First-principles data

Task: estimate the DFT-r2SCAN result for Ag6FeO4 (P63mc).
Answer: largest spin moment on one atom 3.850 μB